First-principles data

According to LAK on r2SCAN geometries, an O atom (bonded to 2 In, 1 Ga and 1 Zn; 2.53 Å from the defect) at an O vacancy (charge 0; the missing O was bonded to 1 In, 1 Ga and 2 Zn; nearest metals In at 1.5 Å, Ga at 1.8 Å, Zn at 2.2 Å, Zn at 2.7 Å and Ga at 3.5 Å) in a-InGaZnO4 (cooling rate 3 K/ps) (remark: such values missed their lab check; a learned potential made the glass; includes a lasting rearrangement of the glass) has an electric quadrupole coupling constant C_Q of the O-17 nucleus of -2.57 MHz.